Calculations on the Si<sub>Hf</sub>-Ti<sub>Hf</sub> associate in orthorhombic hafnia (space group Pca2<sub>1</sub>) (charge +1, spin 1/2, about C1 symmetry, nucleus: O with 1 Si at 1.86 Å and 2 Hf at 2.08 to 2.21 Å, 2.27 Å from the atom with the most spin) with r2SCAN on HSE06 geometries (remark: a lower, rearranged state exists; the electron may be partly the host's own) yield a quadrupolar coupling constant χ of oxygen-17 of -2.88 MHz and a net unpaired spin inside the atomic Voronoi polyhedron of 0.237 electrons.